Calculated properties

[RPBE] asymmetric 37° grain boundary (-3 1 5)/(7 -3 -8) in L10 TiAl (remark: not checked against measurements; sensitive to the k-points): grain boundary formation energy = 1.18 J m⁻²
[r2SCAN] a-InGaZnO (In:Ga:Zn = 5:1:6), O atom (bonded to 1 In, 1 Ga and 1 Zn; 2.83 Å from the defect) at an O vacancy holding two H (charge +2; as one H on metal and a hydroxyl; the missing O was bonded to 4 Zn; nearest metals Zn at 1.9 Å, Zn at 1.9 Å, Zn at 2.0 Å, Zn at 2.0 Å and Ga at 3.6 Å) (remark: not checked against measurements; a learned potential made the glass; without the cell's charged background, about 0.2 eV higher per unit of positive charge; with the core hole its sign may differ): O 1s binding energy shift without final-state effects, relative to the O average in the defect-free film = 0.67 eV, initial-state contribution to the O 1s binding energy shift, referenced to the same atom with no defect present = 0.23 eV
[r2SCAN] 4H-SiC (P63mc, hexagonal), Ti-for-Si substitution paired with a P-for-Si substitution, 4H polytype, charge 0, C1 symmetry, atom: the defect's P, with 4 C as neighbours: on-site force constant along the stiffest axis (all other atoms fixed) = 32.8 eV/Å², on-site force constant along the intermediate principal axis (all other atoms fixed) = 28.9 eV/Å², smallest eigenvalue of the on-site force-constant matrix with all other atoms held fixed = 28.3 eV/Å²
[RPBE//rev-vdW-DF2] reaction HCl* → Cl* + H* on Si-terminated TaSi2(10-12) precovered with 5.9 Si per nm², surface cell area 1.53 nm² (remark: not checked against measurements; the search may have missed a lower arrangement of the layer): ΔE_r (each adsorbed species calculated separately) = -1.16 eV
[r2SCAN] wurtzite GaN, Ga self-interstitial paired with an In-for-Ga substitution, ground-state configuration in each charge state (remark: not checked against measurements): V_rel (q = +3, E_F = VBM) = 23.3 Å³, V_rel (q = +3, E_F = CBM) = 40.4 Å³, strain derivative of the defect formation energy, dE_f/dε, for biaxial tension in the (001) plane, q = +3, E_F at the VBM = -537 meV/%, minimum ∂E_form/∂ε over orientations, uniaxial tension along [100] with lateral relaxation, charge state +3, Fermi level at E_v = -196 meV/%, maximum strain derivative of the defect formation energy over orientations, uniaxial tension along [100], charge state +3, Fermi level at the VBM = -174 meV/%
[r2SCAN on r2SCAN+rVV10 geometries] low-cristobalite SiO2 (101) facet terminated by single silanols at 4.9/nm², Hf atom (in C6H16HfN2O; bonded to O and 2 N, and to 2 O of the surface) of the adsorbed product of the step O-Hf(NEtMe)3* + O → O-HfO(NEtMe)2* + NEtMe (earlier: Hf(NEtMe)4 binds at O-H and loses NEtMe as HNEtMe), at a coverage of 0.61/nm² (remark: the product may have lower forms): ground-state partial charge on Hf from Bader analysis = 2.45 e, Bader charge on core-ionised Hf, counting the hole's positive charge = 2.54 e, ground-state local spin moment of Hf = -0.09 μ_B, local spin moment of Hf in the presence of the core hole = -0.17 μ_B, adsorbate's uptake of Bader electrons in response to core ionisation (overstates the charge transfer) = 0.26
[r2SCAN ΔSCF on r2SCAN+rVV10 geometries] GaAs(110) (clean surface), surface Ga atom (bonded to 3 As, and to N of the adsorbate; 0.2 Å below the adsorbate-free surface's top heavy atom) beside intact adsorbed SiMe2(NMe2)2, at a coverage of 0.74/nm² (remark: its lab check passed, but had no case like this; its calibration, in a metal, may not carry over): Ga 2p3/2 core ionization energy (relative to the vacuum level of the surface with no adsorbate, calibrated using one experimental peak) = 1121.92 eV
[RPBE] Sn (I41/amd, tetragonal), β-Sn-type lattice sheared on (010) toward [100], with every other stress component relaxed (remark: the structure may change to another form before the highest stress): τ_true at shear strain γ = 12.2% = 1.54 GPa, τ_true at shear strain γ = 13.1% = 1.57 GPa, τ_true at shear strain γ = 14% = 1.56 GPa, τ_true at shear strain γ = 15.8% = 1.54 GPa, τ_true at shear strain γ = 17.5% = 1.44 GPa